BeGeSb$_2$ (space group I$\bar{4}$2d) by r2SCAN (remark: doubtful: the gap is so narrow that the bands may be inverted) -> m$_e$* 0.27 mₑ
FrRb$_2$Ag$_3$As$_2$ (space group R$\bar{3}$m) by HSE06 -> cell volume per atom 32 Å^3/atom
CsHO (space group Cmc2$_1$) by r2SCAN-L -> cell volume per atom 18 Å^3/atom
CsYTlInI$_6$ (space group R3) by PBEsol -> ⟨ε$_∞$⟩ 4.567, mean long-wavelength refractive index 2.137